First-principles data

Crystal, Space group, Method, Remark, Energy relative to the Cm order with 39% unlike pairs [meV/atom]
Ga4Se3S, Pm, TM, doubtful: it includes the strain energy of another functional's geometry, 0.686